First-principles data

At the HISS level, a Co-on-Al substitution (Co_Al) in rhombohedral perovskite LAO (spin-polarized, total moment 3 μB at charge state -1 and 2 μB at charge state -2) (remark: this method missed its lab check) shows a transition level above valence band (-1/-2) of 5.90 eV and a transition level below conduction band (-1/-2) of 0.26 eV.
According to DFT-HSE06, the C–Al complex (C_Si–Al_Si) in α-quartz silicon dioxide (space group P3221, no. 154) (spin-polarized, total moment 1 μB at charge state 0 and 0 μB at charge state -1) has a transition level above valence band (0/-1) of 2.04 eV and a transition level below conduction band (0/-1) of 5.78 eV.
According to DFT-HSE06, Be on Si's site next to P on C's site in 4H-SiC (space group P63mc) (in its lowest form at each charge) (remark: not checked against measurements) has a transition level above valence band (0/-1) of 0.76 eV, a pressure coefficient of the transition level's height above the valence band (0/-1) of 9 meV/GPa and a pressure coefficient of the transition level's depth below the conduction band (0/-1) of -6 meV/GPa.
According to DFT-HSE06, Ga on Al's site next to Hf on Al's site in theta-Al2O3 (space group C2/m) (in its lowest form at each charge) (remark: its two charges lie on unlike sites or axes; not checked against measurements) has a transition level above valence band (+1/-1) of 5.38 eV, a pressure coefficient of the transition level's height above the valence band (+1/-1) of 1 meV/GPa and a pressure coefficient of the transition level's depth below the conduction band (+1/-1) of 45 meV/GPa.
According to DD-r2SCAN, a Mo-on-Ga substitution (Mo_Ga) in zincblende gallium(III) arsenide (space group F-43m, no. 216) (spin-polarized, total moment 1 μB at charge state 0 and 0 μB at charge state -1) (remark: the spin is unsure) has a transition level above valence band (0/-1) of 1.25 eV and a transition level below conduction band (0/-1) of 0.09 eV. Experimentally, GaAs (F-43m) has a defect level below the conduction band of 0.806 eV (for Mo, acceptor, substitutional, Ga site uncertain, luminescence).
According to HSEsol, the Mg–Ge complex (Mg_Al–Ge_Al) in wurtzite aluminum nitride (lowest-energy configuration for each charge state) (remark: its two charges lie on unlike sites or axes; not checked against measurements) has a transition level above valence band (+1/0) of 0.19 eV, a pressure coefficient of the transition level's height above the valence band (+1/0) of -4 meV/GPa and a pressure coefficient of the transition level's depth below the conduction band (+1/0) of 47 meV/GPa.
According to DD-r2SCAN, the N–Sc complex (N_i–Sc_Ga) in wurtzite gallium(III) nitride (lowest-energy configuration for each charge state) (remark: not checked against measurements) has a transition level above valence band (+1/0) of 1.63 eV, a pressure coefficient of the transition level's height above the valence band (+1/0) of -9 meV/GPa and a pressure coefficient of the transition level's depth below the conduction band (+1/0) of 47 meV/GPa.
At the DD-RSH-CAM level, Y on Mg's site in MgZnSe2 (space group P-4m2) (an ordered alloy) (remark: a charge may not be stable; the carriers may be the host's own; this method missed its lab check) shows a transition level above valence band (+1/-1) of 3.69 eV and a transition level below conduction band (+1/-1) of 0.06 eV.
At the DFT-r2SCAN level, the H–W complex (H_i–W_Hf) in monoclinic hafnia (space group P21/c, no. 14) (spin state with total moment 2 μB for defect charge -1 and 1 μB for defect charge -2, metastable form of the defect at charge -1) (remark: this method missed its lab check) shows a transition level above valence band (-1/-2) of 4.15 eV and a transition level below conduction band (-1/-2) of 0.44 eV.
At the DFT-HSE06 level, a Te-on-S substitution (Te_S) in S3SeZn4 (space group P-43m, no. 215) (atomically ordered alloy) (remark: not converged with the cell's size; a charge may not be stable; the host's gap may be too narrow) shows a transition level above valence band (+1/0) of 0.02 eV and a transition level below conduction band (+1/0) of 3.01 eV.
At the r2SCAN with HSE06 band edges level, a Pd-on-Zn substitution (Pd_Zn) in MgSe4Zn3 (space group P-43m, no. 215) (atomically ordered alloy) (remark: less sure for a partly filled d or f shell; the host's gap may be too narrow) shows a transition level above valence band (+1/0) of 0.62 eV, a transition level below conduction band (+1/0) of 2.01 eV, a transition level above valence band (0/-1) of 1.53 eV and a transition level below conduction band (0/-1) of 1.11 eV.
According to DFT-r2SCAN, a Cu-on-Y substitution (Cu_Y) in cubic yttria (space group Ia-3, no. 206) (at the Y site with 6 O neighbors (average distance 2.28 Å), spin moment 1 μB in the +1 charge state and 2 μB in the 0 charge state, with the 0 charge state in a metastable structure) (remark: this method missed its lab check) has a transition level above valence band (+1/0) of 0.32 eV and a transition level below conduction band (+1/0) of 4.35 eV.
At the DD-RSH-CAM level, a Rh-on-Cd substitution (Rh_Cd) in hawleyite (cadmium sulphide) (remark: less sure for a partly filled d or f shell; a charge may not be stable) shows a transition level above valence band (+2/+1) of 0.16 eV and a transition level below conduction band (+2/+1) of 2.52 eV.
At the DFT-HSE06 level, an interstitial Pt atom (Pt_i) in ferroelectric LN (space group R3c, no. 161) (remark: a lower state may be missing; spin-orbit coupling matters here, and is left out; less sure for a partly filled d or f shell; the host's gap is unsure; the guest may have taken a host atom's site; this method missed its lab check) shows a transition level above valence band (+5/+4) of 0.73 eV, a transition level below conduction band (+5/+4) of 4.40 eV, a transition level above valence band (+4/+2) of 3.25 eV, a transition level below conduction band (+4/+2) of 1.88 eV, a transition level above valence band (+2/0) of 3.49 eV and a transition level below conduction band (+2/0) of 1.64 eV.
At the DFT-HSE06 level, W on Ge's site in Ge4SeS3 (space group P-1) (an ordered alloy, on the 2i site with 3 S neighbours at a mean 2.44 Å) (remark: spin-orbit coupling matters here, and is left out; less sure for a partly filled d or f shell) shows a transition level above valence band (+1/0) of 0.79 eV, a transition level below conduction band (+1/0) of 0.85 eV, a transition level above valence band (0/-1) of 1.08 eV, a transition level below conduction band (0/-1) of 0.55 eV, a transition level above valence band (-1/-2) of 1.32 eV and a transition level below conduction band (-1/-2) of 0.32 eV.
At the HSE06 on r2SCAN geometries level, an extra Sc atom in amorphous sp²-bonded BN (mean over cells' lowest sites) (remark: not checked against measurements; the glass is a bond-switching model; the guest binds to a flaw of the glass in some cells; an electronic state is unsure; charge or spin leaves the guest in some cells) shows a transition level above valence band (+2/+1) of 0.49 eV.
According to DFT-HSE06, N on O's site next to W on Hf's site in HfZrO4 (space group Pc) (an ordered alloy, in its lowest form at each charge) (remark: its two charges lie on unlike sites or axes; not checked against measurements) has a transition level above valence band (0/-1) of 4.08 eV, a pressure coefficient of the transition level's height above the valence band (0/-1) of -12 meV/GPa and a pressure coefficient of the transition level's depth below the conduction band (0/-1) of 22 meV/GPa.
According to DFT-r2SCAN, oxygen interstitial defect in a-In-Zn-O, In/Zn = 5/1 (at a site where it rests at charge 0 as a peroxide ion, with O bonded to Zn at 1.98 Å, Zn at 2.05 Å, In at 2.22 Å, and O bonded to Zn at 2.01 Å, In at 2.42 Å, In at 2.44 Å) (remark: a learned potential made the glass; not checked against measurements, and a related check on crystals missed; one site in one model; includes a lasting rearrangement of the glass) has a transition level above valence band (0/-2) of 0.43 eV.
According to DFT-HSE06, interstitial oxygen in low-density amorphous InGaZnO4 (5.53 g/cm³) (site whose relaxed q = 0 state is a peroxy group, bonds in Å: first O to Ga 1.87 and Zn 1.95, second O to Zn 1.96 and 2.19) (remark: a learned potential made the glass; not checked against measurements, and a related check on crystals missed; one site in one model; includes a lasting rearrangement of the glass) has a transition level above valence band (0/-2) of 1.04 eV.
According to DFT-HSE06, an interstitial Ru atom (Ru_i) in luzonite-type AlAs4Ga3 (atomically ordered alloy) (remark: a lower state may be missing; less sure for a partly filled d or f shell; this method missed its lab check) has a transition level above valence band (+2/+1) of 0.33 eV, a transition level below conduction band (+2/+1) of 1.34 eV, a transition level above valence band (+1/0) of 0.70 eV and a transition level below conduction band (+1/0) of 0.97 eV.
At the DD-r2SCAN level, the C–Bi complex (C_Si–Bi_Si) in diamond cubic silicon (spin-polarized, total moment 1 μB at charge state 0 and 0 μB at charge state -1) shows a transition level above valence band (0/-1) of 0.99 eV and a transition level below conduction band (0/-1) of 0.16 eV.
At the DFT-r2SCAN level, the vacancy–Hf complex (V_N–Hf_Si) in beta-silicon nitride (nitrogen site having 3 silicon neighbours, mean distance 1.74 Å, excess of spin-up over spin-down worth 1 μB at charge -2 and 0 μB at charge -3) (remark: this method missed its lab check) shows a transition level above valence band (-2/-3) of 4.82 eV and a transition level below conduction band (-2/-3) of 0.17 eV.